cubic LuF₃ (Pm3̄m, no. 221) / DFT (PBE) / V/N 19.2 Å³ per atom
ScZnInO4 (R3m), +1.5% biaxial strain in the (11-20) plane / DFT (PBEsol) / V/N 12.8 Å³ per atom
trigonal Ga₃B₃N₅Sb (P3m1, no. 156) / rev-vdW-DF2 / V/N 10.7 Å³ per atom
rhombohedral RuIrNiAl (R3m, no. 160) / DFT (r2SCAN) / DOS within ~0.2 eV of EF 1.110 states/eV per atom
trigonal K₃NaAu₈ (P3m1, no. 156) / PET-OMat-S (machine-learned potential) / formation energy -0.34 eV per atom
CsCl-type MgAg, -1.5% biaxial strain in the (001) plane / DFT (PBE) (remark: without LO-TO splitting) / maximum zone-center phonon frequency (no LO-TO splitting) 203 cm⁻¹
cubic YTaReZn (F4̄3m, no. 216) / MACE-MPA-0 (machine-learned potential) / frequency of the lowest Γ-point optical mode (negative values denote imaginary frequencies) 99.39 cm⁻¹
cubic In₂NiAg (F4̄3m, no. 216) / DFT (PBE) / V/N 18.7 Å³ per atom